DFT results

Compound & Symmetry & Case & Method & Remark & Result \\
\hline
CdSeO3 & Pnma, #62 & antimony substituting for selenium, dopant: Sb, 25% & PBEsol+D3(BJ) & - & net spin moment of the cell 1 μB; largest spin moment on one atom 0.207 μB \\
Al3Ga3As4Bi2 & Cm & neutral Ga-on-As antisite (site 2 of 2), 48-atom cell & DFT (PBE) & doubtful & net spin moment of the cell 0.185 μB; largest spin moment on one atom 0.016 μB \\
CsRbPdCl6 & F-43m, #216 & neutral chlorine monovacancy, 36 atoms per supercell & B3LYP & doubtful & net spin moment of the cell 1 μB \\
ordered InP0.2As0.8 & Cm, #8 & neutral phosphorus-on-indium antisite defect (site 3 of 5), 30 atoms per supercell & r2SCAN meta-GGA & doubtful & net spin moment of the cell 0.223 μB; largest spin moment on one atom 0.028 μB \\
beta-Si3N4 & P6_3/m, #176 & sulfur substituting for nitrogen (site 1 of 2), substituted fraction x = 1/16 & DFT (PBEsol) & doubtful & net spin moment of the cell 0.156 μB; largest spin moment on one atom 0.010 μB \\
ordered AlAs0.5Sb0.5 & P3m1, #156 & neutral antimony monovacancy, 36 atoms per supercell & DFT (PBEsol) & doubtful & net spin moment of the cell 0.406 μB; largest spin moment on one atom 0.021 μB \\
Ga3AlN3P & Cm & Zn substituting for Ga (site 3 of 3), 5.56% Zn & r2SCAN+D4 & doubtful & net spin moment of the cell 0.333 μB; largest spin moment on one atom 0.054 μB \\
SrCeO3 & P3m1, #156 & neutral copper in an interstitial position, -1.5% biaxial epitaxial strain on (0001) (ordered-phase indexing), 45-atom simulation cell & r2SCAN meta-GGA & - & net spin moment of the cell 1 μB; largest spin moment on one atom 0.192 μB \\
Si3Ge3N8 & Pm & Se substituting for N (site 2 of 8), 6.25% Se & AM05 & - & net spin moment of the cell 1 μB; largest spin moment on one atom 0.304 μB \\
2H-AgAlO2 & - & mercury substituting for aluminum, 25% Hg doping, +1% biaxial strain in the (0001) plane & DFT (PBEsol) & doubtful: the moment doesn't fit the electron count, so bands are partly filled on this k-mesh & net spin moment of the cell 0.580 μB; largest spin moment on one atom 0.204 μB \\
Cu2ZnSnS4 & I-4, #82 & manganese substituting for copper (site 2 of 2), 25% Mn doping, -0.8% biaxial strain in the (001) plane & SCAN & - & net spin moment of the cell 4.094 μB; largest spin moment on one atom 4.123 μB \\
GeSi5N8 & Pm & neutral N vacancy (site 4 of 8), 28-atom cell & DFT-LDA & doubtful & net spin moment of the cell 0.458 μB; largest spin moment on one atom 0.176 μB \\
ScCl3 & R-3 & Se substituting for Cl, under +1.5% of biaxial strain in the (0001) plane, 1 in 24 & PBE+D3(BJ) & - & net spin moment of the cell 1 μB; largest spin moment on one atom 0.542 μB \\
α-TiNI & Pmmn & neutral N vacancy, 24-atom cell & vdW-DF-C09 & doubtful & net spin moment of the cell 0.000 μB; largest spin moment on one atom 0.000 μB \\
Ca6PBiCl6 & P4/mmm, #123 & neutral phosphorus-on-chlorine antisite defect (site 3 of 3), 28 atoms per supercell & DFT (PBE) & doubtful: the moment doesn't fit the electron count, so bands are partly filled on this k-mesh & net spin moment of the cell 1.511 μB; largest spin moment on one atom 0.498 μB \\
ordered Cd0.5Mg0.25Zn0.25Te & I-4, #82 & copper substituting for cadmium (site 2 of 2), substituted fraction x = 1/8 & HSE06 hybrid DFT & doubtful & net spin moment of the cell 1 μB \\